Simulation summary

Compound	Symmetry	Method	Average electron effective mass [m₀]
monoclinic LiB5O7(OH)2	P21/c	DFT (r2SCAN)	0.63
rhombohedral CaMgP2Se6	R3	r²SCAN+rVV10	0.72